amorphous SiC:H (36 at.% Si, 29 at.% C and 35 at.% H, 2.078 g/cc) by r2SCAN+rVV10 (remark: a learned potential made the glass) → κ_min (Cahill-Pohl, 300 K) 1.5 W/m·K, high-temperature minimum thermal conductivity (Cahill model) 2.0 W/m·K, longitudinal sound velocity 7.87 km s⁻¹, transverse sound velocity 4.82 km s⁻¹
amorphous Si83Zn17 oxide by r2SCAN+rVV10 (remark: a learned potential made the glass; the cells have voids) → κ_min (Cahill-Pohl, 300 K) 0.96 W/m·K, high-temperature minimum thermal conductivity (Cahill model) 1.1 W/m·K, longitudinal sound velocity 5.30 km s⁻¹, transverse sound velocity 3.17 km s⁻¹
amorphous As2Te3 by r2SCAN+rVV10 (remark: a learned potential made the glass; its conductivities tend to be high) → κ_min (Cahill-Pohl, 300 K) 0.25 W/m·K, high-temperature minimum thermal conductivity (Cahill model) 0.25 W/m·K, longitudinal sound velocity 2.23 km s⁻¹, transverse sound velocity 1.19 km s⁻¹
amorphous Sn13Se87 by r2SCAN+rVV10 (remark: a learned potential made the glass; its conductivities tend to be high) → κ_min (Cahill-Pohl, 300 K) 0.24 W/m·K, high-temperature minimum thermal conductivity (Cahill model) 0.24 W/m·K, longitudinal sound velocity 2.06 km s⁻¹, transverse sound velocity 1.10 km s⁻¹